DFT results

Calculations on holes in triclinic ZnGaAlTe2Se2 in P1 with r²SCAN with spin–orbit coupling yield a peak thermoelectric power factor per relaxation time at 300 K of 7.6 ×10¹⁰ W/(m K² s), a peak thermoelectric power factor per relaxation time at 600 K of 24 ×10¹⁰ W/(m K² s) and a peak thermoelectric power factor per relaxation time at 900 K of 40 ×10¹⁰ W/(m K² s).

Calculations on ZnCrIrO6 in P42nm with r2SCAN (remark: without LO-TO splitting) yield a maximum zone-center phonon frequency (no LO-TO splitting) of 714 cm^-1.